Crystal  Case  Theory  Remark  Energy cost of dividing into two surface-bound clusters with 3 and 2 atoms [eV]
5-atom Rh cluster on hydroxylated monoclinic HfO2(-111), with 2.3 terminal OH and 2.3 bridging OH per nm²  putative global minimum, unreacted with the surface  rev-vdW-DF2  the same calculation in r2SCAN+rVV10 missed its lab check; rests on an intact structure that is metastable against reacting with the surface  3.03